compound, space group, theory, result
Y8GeSe4S3, R-3m, r²SCAN, mean Bader charge (Y) 1.72 e; mean Bader charge (Ge) -2.24 e; mean Bader charge (Se) -1.56 e; mean Bader charge (S) -1.77 e
Br3O10Se2Y5, "C2/m, monoclinic", r²SCAN, mean Bader charge (Y) 2.25 e; mean Bader charge (Se) 2.11 e; mean Bader charge (Br) -0.74 e; mean Bader charge (O) -1.32 e